Q: What does r2SCAN+rVV10 with HSE06 band edges give for C2/m CuAl(11-2) on R-3m RbErS2(10-14) (remark: this method failed a lab check: a barrier's change between two metals on one substrate; 4f levels left out)?
A: The electron barrier height is 0.761 eV and the hole barrier height is 2.40 eV.

Q: What does HSE06 with r2SCAN's spin-orbit shift give for SnS on ZrSeS?
A: The calculated bandgap of ZrSeS is 1.38 eV and the calculated bandgap of SnS is 2.13 eV.

Task: estimate the r2SCAN with HSE06 band edges result for Cr3Si/ZnS(001) (remark: this method failed a lab check: a barrier's change between two contacts on one III–V crystal; this method failed a lab check: a barrier's change between two nitrides or other such compounds on Si or Ge).
Answer: electron barrier height 0.863 eV and hole barrier height 2.50 eV

Task: estimate the r2SCAN+rVV10 result for LaBi(100) [Fm-3m]/Si2CN4(100) [Aea2] (remark: this method failed a lab check: work of separation).
Answer: work of separation W_sep 1.00 J m-2

Task: estimate the r2SCAN+rVV10 result for TaAs(101) [I41md]/ZrTe5(010) [Cmcm].
Answer: work of separation W_sep 0.862 J m-2, closest atomic contact across the interface 2.58 Å and ΔΦ (TaAs relative to ZrTe5) 0.136 eV

Q: What does r2SCAN+rVV10 give for PtTeSe on WSe2?
A: The interfacial binding energy (Eb) is 16.2 meV/Å^2, the vertical distance between the layers is 3.48 Å and the interface dipole Δ is 0.150 eV.

Q: What does r2SCAN+rVV10 give for Al(110) [Fm-3m]/NdGaO3(001) [Pnma] (remark: this method failed a lab check: work of separation)?
A: The work of separation W_sep is 1.87 J m-2.

Q: What does r2SCAN+rVV10 with HSE06 band edges give for MgTe2(100) [Pa-3]/BaSe(100) [Fm-3m]?
A: The valence band offset of MgTe2 with respect to BaSe is -0.0158 eV and the conduction band offset of MgTe2 with respect to BaSe is -0.941 eV.

Task: estimate the r2SCAN+rVV10 result for ScGe2(010) [Cmcm]/LaS(100) [Fm-3m].
Answer: work of separation W_sep 1.96 J m-2, closest atomic contact across the interface 3.08 Å and ΔΦ (ScGe2 relative to LaS) 3.05 eV

Task: estimate the r2SCAN+rVV10 result for Fm-3m HfC(100) on Fm-3m TiN(100), fit 2.
Answer: work of separation W_sep 1.17 J m-2, closest atomic contact across the interface 2.10 Å and ΔΦ (HfC relative to TiN) 1.34 eV

Q: What does HSE06 with r2SCAN's spin-orbit shift give for 1L-MgAl2Se4/1L-MoSeS?
A: The calculated bandgap of MoSeS is 1.94 eV and the calculated bandgap of MgAl2Se4 is 2.10 eV.

Task: estimate the r2SCAN+rVV10 result for Sc2TeS in #160.
Answer: work of adhesion to Mg(0001) (r2SCAN+rVV10) 1.00 J m-2 and r2SCAN+rVV10 wetting ratio with Mg(0001) 0.704

Task: estimate the r2SCAN+rVV10 result for Nb3Ge(110) [Pm-3n]/CsCl(110) [Pm-3m].
Answer: closest atomic contact across the interface 2.64 Å and interface dipole Δ 2.33 eV

Task: estimate the r2SCAN+rVV10 with HSE06 band edges result for CsBr(100) [Pm-3m]/SrTiO3(100) [Pm-3m].
Answer: valence band offset of CsBr with respect to SrTiO3 -0.590 eV and conduction band offset of CsBr with respect to SrTiO3 1.64 eV

Task: estimate the r2SCAN+rVV10 result for Pt3Si(10-1) [C2/m]/La2O3(110) [Ia-3] (remark: this method failed a lab check: work of separation).
Answer: work of separation W_sep 1.81 J m-2

Task: estimate the HSE06 with r2SCAN's spin-orbit shift result for 1L-CF/1L-CdI2.
Answer: calculated bandgap of CdI2 3.12 eV and calculated bandgap of CF 4.91 eV

Task: estimate the r2SCAN+rVV10 with HSE06 band edges result for an YRh2(100) [Fd-3m]/Bi2GeTe4(0001) [R-3m] stack (remark: this method failed a lab check: a barrier's change between two metals on one substrate).
Answer: hole barrier height 0.350 eV

Q: What does r²SCAN give for a Mo gate on HfO2 (remark: a learned potential made the glass; this method failed a lab check: effective work function on HfO₂)?
A: The effective work function (EWF) is 3.99 eV.

Q: What does r2SCAN+rVV10 give for Ge2Sb2Te5(0001) [P-3m1]/PbF2(111) [Fm-3m]?
A: The work of separation W_sep is 0.348 J m-2, the closest atomic contact across the interface is 3.55 Å and the interface dipole Δ is -0.0130 eV.

Task: estimate the r2SCAN+rVV10 with HSE06 band edges result for P213 RuSi(110) on F-43m BeS(110).
Answer: valence band offset of RuSi with respect to BeS 2.39 eV and conduction band offset of RuSi with respect to BeS -0.992 eV

Q: What does r2SCAN+rVV10 give for monolayer ZrNCl on Ca2N (remark: the sheet didn't stay whole)?
A: The ideal work of separation (unrelaxed) is 2.34 J m-2, the vertical distance between the monolayer and the surface is 2.17 Å, the WF of the contact is 3.59 eV and the change in E_vac after adding the 2D layer is 0.638 eV.

Q: What does r2SCAN+rVV10 give for DyH2(111) [Fm-3m]/HfO2(101) [P42/nmc]?
A: The closest atomic contact across the interface is 2.09 Å and the interface dipole Δ is -0.505 eV.

Q: What does r2SCAN+rVV10 with HSE06 band edges give for BaZrN2(001) [P4/nmm]/BN(0001) [P63/mmc]?
A: The valence band offset of BaZrN2 with respect to BN is 3.73 eV and the conduction band offset of BaZrN2 with respect to BN is 0.192 eV.

In experiments on AlAs (F-43m), the band gap is 2.17 eV (298 K).
Task: estimate the TASK result for zinc-blende aluminum arsenide.
Answer: calculated band gap Eg 2.44 eV